Simulation summary

gaseous [InBr3]2 (name: indium tribromide dimer) was studied in ωB97M-V//ωB97X-D3(BJ) (remark: not checked against measurements), where its vertical ionisation energy (VIE) equals 10.70 eV, its adiabatic ionization energy (AIE) including structural rearrangement of the cation equals 9.73 eV, its VEA equals 1.33 eV, its electron affinity (adiabatic) equals 2.76 eV and its negative-ion vertical detachment energy equals 4.17 eV.

gaseous SiMe2(SiH3) (name: dimethyl(silyl)silicon) was studied in r2SCAN-D4//ωB97X-D3(BJ) (remark: not checked against measurements), where its vertical ionisation energy (VIE) equals 7.46 eV, its adiabatic ionisation energy equals 6.64 eV, its VEA equals 0.57 eV, its electron affinity (adiabatic) equals 1.20 eV and its negative-ion vertical detachment energy equals 1.77 eV.

gaseous Co(O)H (name: hydridooxocobalt) was studied in B2GP-PLYP-D3(BJ)//ωB97X-D3(BJ) (remark: not checked against measurements; an electronic state is unsure), where its vertical ionisation energy (VIE) equals 11.53 eV.

gaseous 1-C4F8 (name: octafluoro-1-butene) was studied in ωB97M-V//ωB97X-D3(BJ), where its vertical ionisation energy (VIE) equals 10.79 eV, its adiabatic ionisation energy equals 10.22 eV and its electron affinity (adiabatic) equals 0.39 eV.

gaseous NbOBr2 (name: dibromooxoniobium) was studied in B2GP-PLYP-D3(BJ)//ωB97X-D3(BJ) (remark: not checked against measurements), where its vertical ionisation energy (VIE) equals 8.65 eV, its adiabatic ionisation energy equals 8.31 eV, its VEA equals 1.86 eV, its electron affinity (adiabatic) equals 2.15 eV and its negative-ion vertical detachment energy equals 2.34 eV.

Within r2SCAN-D4//ωB97X-D3(BJ), gaseous IrOBr2 (name: dibromooxoiridium) (remark: not checked against measurements) is found to have a vertical ionisation energy (VIE) of 9.11 eV, an adiabatic ionisation energy of 9.07 eV, a VEA of 2.29 eV, an electron affinity (adiabatic) of 2.68 eV and a negative-ion vertical detachment energy of 3.13 eV.

Within PBE0-D3(BJ)//ωB97X-D3(BJ), gaseous ZrO2 (name: zirconium dioxide) (remark: not checked against measurements) is found to have a vertical ionisation energy (VIE) of 9.06 eV, a VEA of 1.57 eV, an electron affinity (adiabatic) of 1.62 eV and a negative-ion vertical detachment energy of 1.69 eV.

gaseous SiEt(OMe)2 (name: ethyldimethoxosilicon) was studied in r2SCAN-D4//ωB97X-D3(BJ) (remark: not checked against measurements), where its vertical ionisation energy (VIE) equals 7.16 eV, its adiabatic ionisation energy equals 5.98 eV, its VEA equals 0.24 eV, its electron affinity (adiabatic) equals 0.99 eV and its negative-ion vertical detachment energy equals 1.70 eV.

Within PBE0-D3(BJ)//ωB97X-D3(BJ), gaseous WO2(NH2)2 (name: diamidodioxotungsten) (remark: not checked against measurements) is found to have a vertical ionisation energy (VIE) of 9.78 eV, an adiabatic ionisation energy of 9.74 eV, an electron affinity (adiabatic) of 0.58 eV and a negative-ion vertical detachment energy of 2.07 eV.

Within PBE0-D3(BJ)//ωB97X-D3(BJ), gaseous Re(NMe2) (name: (dimethylamido)rhenium) (remark: not checked against measurements) is found to have a vertical ionisation energy (VIE) of 6.56 eV, a VEA of 0.48 eV and an electron affinity (adiabatic) of 0.65 eV.

gaseous Au(OH) (name: hydroxogold) was studied in r2SCAN-D4//ωB97X-D3(BJ) (remark: not checked against measurements), where its vertical ionisation energy (VIE) equals 9.87 eV, its adiabatic ionisation energy equals 9.92 eV, its VEA equals 1.66 eV, its electron affinity (adiabatic) equals 1.76 eV and its negative-ion vertical detachment energy equals 1.99 eV.

Within B2GP-PLYP-D3(BJ)//ωB97X-D3(BJ), gaseous Ir(thd)(CO) (name: carbonyl(2,2,6,6-tetramethyl-3,5-heptanedionato)iridium) (remark: not checked against measurements) is found to have a vertical ionisation energy (VIE) of 7.58 eV, an adiabatic ionisation energy of 7.48 eV, a VEA of 1.36 eV, an electron affinity (adiabatic) of 1.78 eV and a negative-ion vertical detachment energy of 2.59 eV.

gaseous SiOBr2 (name: dibromooxosilicon) was studied in B2GP-PLYP-D3(BJ)//ωB97X-D3(BJ), where its vertical ionisation energy (VIE) equals 10.97 eV and its adiabatic ionisation energy equals 10.42 eV.

Within CCSD(T)//ωB97X-D3(BJ), gaseous InH3(C2H4) (name: (ethylene)trihydridoindium) (remark: not checked against measurements) is found to have a vertical ionisation energy (VIE) of 10.03 eV, an adiabatic ionization energy (AIE) including structural rearrangement of the cation of 7.60 eV, an electron affinity (adiabatic) of 0.45 eV and a negative-ion vertical detachment energy of 1.63 eV.

gaseous TeH(NHMe) (name: hydrido(methylamido)tellurium) was studied in r2SCAN-D4//ωB97X-D3(BJ) (remark: not checked against measurements), where its vertical ionisation energy (VIE) equals 8.38 eV, its adiabatic ionisation energy equals 7.59 eV, its AEA (anion consists of loosely bound fragments) equals 0.69 eV and its E(neutral) − E(anion) at the optimised anion geometry (weakly bound fragments) equals 2.36 eV.

gaseous PCl (name: phosphorus monochloride) was studied in PBE0-D3(BJ)//ωB97X-D3(BJ) (remark: not checked against measurements), where its vertical ionisation energy (VIE) equals 9.41 eV, its adiabatic ionisation energy equals 9.27 eV, its VEA equals 0.95 eV, its electron affinity (adiabatic) equals 1.08 eV and its negative-ion vertical detachment energy equals 1.22 eV.

gaseous Fe(iPr-amd) (name: (N,N'-diisopropylacetamidinato)iron) was studied in PBE0-D3(BJ)//ωB97X-D3(BJ) (remark: not checked against measurements; a ground state's spin is unsure), where its vertical ionisation energy (VIE) equals 5.97 eV, its adiabatic ionisation energy equals 5.67 eV, its VEA equals 0.25 eV and its electron affinity (adiabatic) equals 0.38 eV.

Within CCSD(T)//ωB97X-D3(BJ), gaseous Ga(vinyl)3 (name: trivinylgallium) (remark: not checked against measurements) is found to have a vertical ionisation energy (VIE) of 9.79 eV, an adiabatic ionisation energy of 8.87 eV, an electron affinity (adiabatic) of 0.27 eV and a negative-ion vertical detachment energy of 0.75 eV.

gaseous TiCl4 (name: titanium tetrachloride) was studied in B2GP-PLYP-D3(BJ)//ωB97X-D3(BJ), where its vertical ionisation energy (VIE) equals 11.67 eV.

Within r2SCAN-D4//ωB97X-D3(BJ), gaseous NHCl (name: chlorohydridonitrogen) (remark: not checked against measurements) is found to have a vertical ionisation energy (VIE) of 10.81 eV, a VEA of 0.84 eV, an electron affinity (adiabatic) of 1.05 eV and a negative-ion vertical detachment energy of 1.17 eV.

Within r2SCAN-D4//ωB97X-D3(BJ), gaseous HfCp2(OH)2 (name: bis(cyclopentadienyl)dihydroxohafnium) (remark: not checked against measurements) is found to have a vertical ionisation energy (VIE) of 7.92 eV and an adiabatic ionisation energy of 7.46 eV.

Within PBE0-D3(BJ)//ωB97X-D3(BJ), gaseous TiCp (name: (cyclopentadienyl)titanium) (remark: not checked against measurements; a ground state's spin is unsure) is found to have a vertical ionisation energy (VIE) of 5.58 eV, an adiabatic ionisation energy of 5.50 eV, an electron affinity (adiabatic) of 0.33 eV and a negative-ion vertical detachment energy of 0.37 eV.

Within PBE0-D3(BJ)//ωB97X-D3(BJ), gaseous SiF2Cl2 (name: dichlorodifluorosilane) is found to have a vertical ionisation energy (VIE) of 12.23 eV and an adiabatic ionisation energy of 11.75 eV.

Within CCSD(T)//ωB97X-D3(BJ), gaseous Sc(SiH3)3 (name: tris(silyl)scandium) (remark: not checked against measurements) is found to have a vertical ionisation energy (VIE) of 8.76 eV, an adiabatic ionization energy (AIE) including structural rearrangement of the cation of 6.48 eV, a VEA of 1.78 eV, an electron affinity (adiabatic) of 2.12 eV and a negative-ion vertical detachment energy of 2.31 eV.